Q: What does rev-vdW-DF2 with spin-orbit coupling give for a van der Waals bilayer of WSSe in AbA BcB registry with the S sides of its two S-W-Se layers facing each other (under +2% biaxial strain, stacking listed bottom to top, anions in uppercase) (remark: not checked against measurements)?
A: The splitting of the top two valence bands at K is 84 meV and the mean electrostatic potential at the upper layer's atoms minus the lower's is -77.8 mV.